Simulation summary

According to r2SCAN+rVV10, a free-standing (001) film of 6 cation layers cut from polar orthorhombic (Pca21) HfO2 (polar axis c, at -1.5% biaxial strain, bare, faces named by its polarization as cut) (remark: not checked against measurements; the film left that phase as it relaxed, and what it became depends on the search; the k-mesh can miss a band edge) has an ionisation energy (polarization's positive face) of 7.58 eV, an ionisation energy (polarization's negative face) of 7.58 eV, an electron affinity (polarization's positive face) of 3.36 eV, an electron affinity (polarization's negative face) of 3.36 eV and a calculated band gap (counting any surface states) of 4.22 eV. At the one-shot HSE06 on r2SCAN+rVV10 orbitals and geometries level, an unsupported 8-cation-layer ZrO2 (011) slab cleaved from the monoclinic P21/c phase (exchange of one O for 2 F on both faces, 1 per face per 38 Å² cell) (remark: this method missed its lab check; the k-mesh can miss a band edge) shows an ionisation energy (from the bulk band edge, mean of both faces) of 8.94 eV. According to one-shot HSE06 on r2SCAN+rVV10 orbitals and geometries, a Pca2_1 Hf0.5Zr0.5O2 (010) slab in vacuum (8 cation layers) ([001] polar axis, Hf and Zr on alternating atomic planes, H2O adsorbed on both surfaces at 2 per 27 Å² each) (remark: not checked against measurements; sensitive to the arrangement of H; the k-mesh can miss a band edge) has an ionisation energy (mean of both faces) of 7.78 eV, an electron affinity (mean of both faces) of 1.95 eV and a calculated band gap (counting any surface states) of 5.83 eV.